Simulation summary

Compound  Case  Functional  Remark  Surface energy per unit area (mean of both faces, relative to the crystal and free NH3 at 0 K) [J/m2]  Energy above the monoclinic bulk (space group P21/c), with NH₃ referenced to the free molecule at 0 K [meV per cation]  E_ads per NH₃ on the clean slab (negative if exothermic) [eV]
free-standing (100) slab of monoclinic (P21/c) HfO₂ with 6 cation layers  with 2 NH3 taken up on each face per 27 Å² cell  one-shot HSE06 on r2SCAN+rVV10 orbitals and geometries  not checked against measurements  0.63  178.3  -1.015